TiTa2Mo [P4/mmm, no. 123] by PBEsol -> volume 17 A^3/atom
C14H18Br2At2N2 [P-1, no. 2] by r2SCAN (remark: doubtful) -> volume 13 A^3/atom
MnNi5Cu6 [Immm] by r2SCAN -> volume 11 A^3/atom
cadmium gallate (CdGa2O4) [R3m, no. 160] by HSE06 -> volume 11 A^3/atom
Cd5Sn3 [P4/mmm, no. 123] by PET-OMat-S (machine-learned potential) -> volume 25 A^3/atom
La2Ir3CuZn4 [P-4m2, no. 115] by optPBE-vdW -> volume 19 A^3/atom
Ca2CdO3 [P-3m1, no. 164] by PBEsol -> volume 13 A^3/atom
TaRu2Ni3Al4 [P4mm, no. 99] by SevenNet-0 (machine-learned potential) -> volume 13 A^3/atom
Ca2La2Pd2CuAg [Cm, no. 8], at 1 GPa by r2SCAN -> volume 25 A^3/atom
ZrCoSi [Pnma, no. 62], under biaxial strain of +1.2% in the (010) plane by HSE06 -> volume 15 A^3/atom
Li3MgAl4 [P-4m2] by PET-OMAD-S (machine-learned potential) -> volume 17 A^3/atom
MnFe3PtNi3 [Imm2, no. 44], under biaxial strain of +1% in the (001) plane by r2SCAN -> volume 12 A^3/atom